Calculations on a Mg substitutional on Y (MgY) in orthorhombic YF3 (Δμ at the growth limit of lowest defect ΔH_f) with r2SCAN with HSE06 band edges (remark: further charges may be stable) yield a formation energy (charge +1, Fermi level at VBM) of 2.33 eV, a formation energy (charge 0, Fermi level at VBM) of 1.75 eV and a formation energy (charge -1, Fermi level at VBM) of 4.34 eV. With r2SCAN with HSE06 band edges, we obtain for a missing Ag atom (VAg) in Ag2SiO3 [P2_12_12_1] (4a site (0.02, 0.09, 0.28), in equilibrium with the host's decomposition products) (remark: further charges may be stable) a formation energy (charge 0, Fermi level at VBM) of 1.01 eV and a formation energy (charge -1, Fermi level at VBM) of 1.76 eV.